Simulation summary

r²SCAN+rVV10 predicts that acetic acid adsorbed on amorphous Al2O3 with 7.2 OH per nm² (1.11 nm² cell) (remark: includes a surface proton's move; one patch of a glass that a learned potential made; the slab has a lower form) has a shortest O–Al distance between the molecule and the surface (O in the molecule, Al in the surface) of 1.88 angstrom, a shortest H–O distance between the molecule and the surface (H in the molecule, O in the surface) of 1.40 angstrom, a relative lengthening of the molecule's most elongated O-H bond upon adsorption of 12 % and a net Bader charge on the adsorbed molecule of -0.08 e.